{"compound": "NaCdAs", "space_group": "Pnma", "system": "Na on Cd's site", "method": "HSE06 hybrid DFT", "transition level ε(−/0) measured from the VBM [eV]": 0.02, "transition level ε(−/0) measured down from the CBM [eV]": 0.22}
{"compound": "zinc blende Si0.5Ge0.5", "system": "silicon monovacancy neighboring an arsenic atom occupying a silicon lattice site, ordered alloy", "method": "HSE06 hybrid DFT", "remark": "As_Si–v_Si(+1) can rearrange into a lower defect", "complex binding energy for Fermi energy at the valence band edge (positive means attraction) [eV]": 0.00}
{"compound": "HfO2", "space_group": "Pca21", "system": "Y on Hf's site next to Y on Hf's site", "method": "HSE06 hybrid DFT", "complex binding energy for Fermi energy at mid-gap (positive means attraction) [eV]": -0.14, "complex binding energy for Fermi energy at the conduction band edge (positive means attraction) [eV]": -0.14, "complex binding energy for neutral defects (positive means attraction) [eV]": 0.30}
{"compound": "Ir2MgO6", "space_group": "#136", "system": "(110) surface, 2 O termination above O", "method": "r2SCAN meta-GGA", "on-site magnetic moment μ of the outermost Ir atoms [μ_B]": 0.48}
{"compound": "N3ScW", "space_group": "#161", "system": "manganese atom occupying a scandium lattice site, atomic chemical potentials pinned by the products of host decomposition", "method": "r2SCAN with HSE06 band edges", "E_form (EF at midgap) [eV]": 0.20}
{"compound": "F6PdZn", "space_group": "#148", "system": "(10-11) surface, half a plane of Zn termination above F", "method": "r2SCAN meta-GGA", "surface energy γ [J m-2]": 0.72}
{"compound": "wurtzite-stannite Ag2HgSe4Sn", "system": "dilute carbon atom occupying a selenium lattice site", "method": "r2SCAN+rVV10", "remark": "with a chemical potential of -0.19 eV for the replaced atom", "solution enthalpy referenced to the pure solute element [eV]": 4.11}
{"compound": "Cu2MoSe4", "space_group": "#111", "system": "manganese atom occupying a copper lattice site", "method": "r2SCAN+rVV10 with HSE06 band edges", "ZPL energy for hole capture by the -1 charge state [eV]": 1.14, "lattice relaxation energy for hole capture by the -1 charge state [eV]": 0.06, "PL band maximum ħω_max for radiative capture of a VBM hole in charge state -1 [eV]": 1.08, "emission linewidth at 300 K for hole capture by the -1 charge state [eV]": 0.13}
{"compound": "V3Co", "space_group": "Pm-3n", "system": "(111) surface, ending in half a plane of Co over 3 V", "method": "r2SCAN meta-GGA", "Δz of surface Co (positive away from the slab center) [Å]": -0.34}
{"compound": "Ba2P2Se6", "space_group": "#14", "system": "nitrogen atom occupying a selenium lattice site, Wyckoff site 4e at 0.15, 0.2, 0.96, growth conditions giving the lowest defect formation energy", "method": "r2SCAN+rVV10 with HSE06 band edges", "E_form (EF at midgap) [eV]": 1.82}
{"compound": "BrNTh", "space_group": "#129", "system": "sulfur atom occupying a nitrogen lattice site, growth conditions giving the lowest defect formation energy", "method": "r2SCAN+rVV10 with HSE06 band edges", "E_form (EF at midgap) [eV]": 0.92}
{"compound": "Ag3O8P2Rh", "space_group": "#12", "system": "(001) surface, half a plane of Ag termination above O, from the bulk band edges", "method": "r2SCAN meta-GGA", "CBM depth below vacuum [eV]": 3.63}
{"compound": "Al2MgN4Si", "space_group": "#121", "system": "silicon monovacancy", "method": "HSE06 hybrid DFT", "remark": "further charges may be stable", "transition level ε(4−/3−) measured from the VBM [eV]": 4.47, "transition level ε(4−/3−) measured down from the CBM [eV]": 0.01}
{"compound": "CaO7P2Pd", "space_group": "#74", "system": "(001) surface, half a plane of Pd termination above 2 O", "method": "r2SCAN meta-GGA", "average surface stress (fxx + fyy)/2 (positive in tension) [N/m]": 2.3}
{"compound": "AlCuSe4Zn2", "space_group": "#121", "system": "magnesium atom occupying an aluminum lattice site", "method": "r2SCAN with HSE06 band edges", "transition level ε(−/0) measured from the VBM [eV]": 0.11, "transition level ε(−/0) measured down from the CBM [eV]": 2.13}
{"compound": "O4WZn", "space_group": "#14", "system": "(11-1) surface, 2 O termination above O, from the bulk band edges", "method": "r2SCAN meta-GGA", "ionization potential (IP) [eV]": 6.88}
{"compound": "Ag2BeS4Si", "space_group": "#82", "system": "silicon monovacancy, growth conditions giving the lowest defect formation energy", "method": "r2SCAN with HSE06 band edges", "remark": "further charges may be stable", "E_form (EF at midgap) [eV]": 1.97}
{"compound": "diamond cubic Si", "space_group": "#227", "system": "vanadium interstitial neighboring a substitutional gold atom", "method": "HSE06 hybrid DFT", "complex binding energy for Fermi energy at the valence band edge (positive means attraction) [eV]": 0.78, "complex binding energy for Fermi energy at mid-gap (positive means attraction) [eV]": 1.58, "complex binding energy for Fermi energy at the conduction band edge (positive means attraction) [eV]": 1.95, "complex binding energy for neutral defects (positive means attraction) [eV]": 1.98}
{"compound": "Ba2BiInSe5", "space_group": "Cmc21", "system": "Se vacancy, site 4a at 0 0.5 0.91", "method": "HSE06 hybrid DFT", "remark": "further charges may be stable", "transition level ε(0/2+) measured from the VBM [eV]": 1.02, "transition level ε(0/2+) measured down from the CBM [eV]": 0.76}
{"compound": "Ag2AuS4Si", "space_group": "#121", "system": "(001) surface, half a plane of Ag termination above 2 S", "method": "r2SCAN meta-GGA", "electron work function [eV]": 5.44}
{"compound": "double perovskite NiO6Sr2U", "system": "(10-1) surface, half a plane of O termination above half a plane of O and O, from the bulk band edges", "method": "HSE06 hybrid DFT", "CBM depth below vacuum [eV]": 3.16}
{"compound": "AgCd2InS4", "space_group": "#121", "system": "thulium atom occupying a cadmium lattice site", "method": "r2SCAN+rVV10 with HSE06 band edges", "remark": "4f levels left out", "transition level ε(0/+) measured from the VBM [eV]": 1.74, "transition level ε(0/+) measured down from the CBM [eV]": 0.02}
{"compound": "WOF3", "space_group": "P212121", "system": "(001) surface, ending in half a plane of F over W, OF, OF, W, 4 F and W, from the bulk band edges", "method": "r2SCAN+U", "CBM depth below vacuum [eV]": 6.37}
{"compound": "zinc blende CdTe", "system": "interstitial copper diffusion, +1 charge state", "method": "r2SCAN meta-GGA", "remark": "this method missed its lab check", "migration energy for three-dimensional diffusion [eV]": 0.43}
{"compound": "O12TeW3", "space_group": "#1", "system": "(100) surface, 2 O termination above O and 2 W, from the bulk band edges", "method": "r2SCAN meta-GGA", "ionization potential (IP) [eV]": 9.17}
{"compound": "Ag3NbS4", "space_group": "#215", "system": "chlorine atom occupying a sulfur lattice site, growth conditions giving the lowest defect formation energy", "method": "r2SCAN+rVV10 with HSE06 band edges", "formation energy at the VBM for charge state +1 [eV]": 0.42, "formation energy at the VBM for charge state 0 [eV]": 1.80, "formation energy at the VBM for charge state -1 [eV]": 3.41}
{"compound": "Hg2Sr", "space_group": "#74", "system": "(001) surface, Sr termination above 2 Hg", "method": "r2SCAN meta-GGA", "electron work function [eV]": 2.71}
{"compound": "La2O9Ti3", "space_group": "#12", "system": "oxygen monovacancy, 2c site (0, 0, 0.5), most favorable growth conditions for this defect", "method": "r2SCAN with HSE06 band edges", "remark": "further charges may be stable; The perfect crystal gains by a distortion that a defect or a carrier set off in another calculation, so it is probably unstable at 0 K, and these numbers are for the undistorted form", "E_form (EF at midgap) [eV]": -2.99}
{"compound": "4H-CSi", "system": "germanium atom occupying a silicon lattice site neighboring an aluminum atom occupying a silicon lattice site", "method": "HSE06 hybrid DFT", "complex binding energy for Al_Si^{×} + Ge_Si^{×} ⇌ (Al_Si–Ge_Si)^{×} (positive means attraction) [eV]": 0.00, "complex binding energy for Al_Si′ + Ge_Si^{×} ⇌ (Al_Si–Ge_Si)′ (positive means attraction) [eV]": -0.05}
{"compound": "ordered InAs0.25P0.75", "space_group": "#215", "method": "r2SCAN+rVV10", "formation energy per atom [eV atom⁻¹]": -0.35}
{"compound": "N2OSi2", "space_group": "#36", "system": "nitrogen monovacancy neighboring an aluminum atom occupying a silicon lattice site", "method": "r2SCAN meta-GGA", "remark": "Al_Si–v_N can rearrange into a lower defect", "transition level ε(−/0) measured from the VBM [eV]": 3.46, "transition level ε(2−/−) measured from the VBM [eV]": 4.16}
{"compound": "GaSe2", "space_group": "#2", "method": "r2SCAN+rVV10", "exfoliation energy [meV/Å^2]": 19.3, "exfoliation energy E_exf [meV atom⁻¹]": 86, "monolayer ionization energy [eV]": 4.88, "1L electron affinity [eV]": 3.80}